DFT results

hydrogenated amorphous silicon, with 10% H (modelled as H12Si108), reaction Si-H + HBr → Si-Br + H2 of one molecule with one Si-H bond, at one 1.49 Å bond picked for a low transition state, with the attacked Si bonded to H at 1.49, Si at 2.32, Si at 2.32 and Si at 2.35 Å, and the leaving H to 1 Si, at the transition state | r²SCAN+rVV10 (remark: a learned potential made the glass; other bonds change too; the highest of 3 saddles; a higher saddle may lie on the way) | imaginary normal-mode frequency with the remainder of the glass matrix immobilized: 65 cm⁻¹ | distance between the attacked Si and the leaving H: 1.62 Å | r(Si_attacked–Br_molecule): 3.87 Å | distance between the Br of the molecule and the transferred H: 1.75 Å | distance d between the departing hydrogen and the hydrogen being transferred: 0.98 Å
borophosphosilicate glass (Si28B6P4O75, B:P:Si = 3:2:14), reaction P=O + H2 → P(H)-OH of one molecule with one P=O bond, at one 1.45 Å bond picked as typical, with the attacked P bonded to O at 1.45, O at 1.56, O at 1.56 and O at 1.58 Å, and the double bond's O to 1 P, at the transition state | r²SCAN+rVV10 (remark: the glass is a bond-switching model) | imaginary normal-mode frequency with the remainder of the glass matrix immobilized: 1159 cm⁻¹ | r(P···O), attacked P to double-bond O: 1.54 Å | P–H distance (attacked atom to the molecule's attacking atom): 2.00 Å | H(attacking)–H(transferred) distance: 1.20 Å | distance from the double bond's O to the transferred H: 1.11 Å
La2Hf2O7 glass, reaction La-O + NH3 → La-NH2 + H-O of one molecule with one La-O bond, one representative 2.55 Å bond, the attacked lanthanum having 8 O neighbours and the leaving O having 1 Hf and 3 La neighbours at 90°, 102° and 103° from the bond, at the transition state | r²SCAN+rVV10 (remark: a learned potential made the glass; other bonds change too; a higher saddle may lie on the way) | imaginary normal-mode frequency with the remainder of the glass matrix immobilized: 586 cm⁻¹ | distance between the attacked La and the leaving O: 2.75 Å | r(La_attacked–N_molecule): 2.88 Å | distance between the N of the molecule and the transferred H: 2.30 Å | distance between the leaving O and the transferred H: 0.97 Å